Q: What does HSE06 hybrid DFT give for Se on the W site in monoclinic MgWO4 (substituted fraction x = 1/8)?
A: The lattice parameter a is 4.678 angstrom, the cell length b is 5.655 angstrom, the lattice constant c is 4.897 angstrom, the average bond length at the dopant site (6 nearest neighbors) is 1.819 angstrom and the relative change in mean atomic volume is -1.229 %.

Task: estimate the MACE-MPA-0 (machine-learned potential) result for Ga substituting for Nb (12-fold site) in Nb3B2 [P4/mbm] (1 in 18).
Answer: substitution energy 0.73 eV